Calculated properties

Q: What does RPBE give for gallium diffusion along the coincidence-site-lattice interface between copper (111) and nitrogen-terminated TiN(111) (4:3 surface unit cells, twist angle 30°, in-plane strain in TiN of -2.4% and -2.4%) (remark: the same calculation in r2SCAN missed its lab check; an idealized interface)?
A: The migration energy of the substitutional gallium–copper vacancy complex along [-101] is 0.50 eV and the migration energy of the substitutional gallium–copper vacancy complex along [1-21] is 0.50 eV.